rVV10 predicts that orthorhombic Mg3BeC8 in Immm (remark: doubtful: the cell and its end members may not have kept one structure) has an alloy formation enthalpy from the P42/mnm parent compounds MgC2 and BeC2 of 71.51 meV per atom.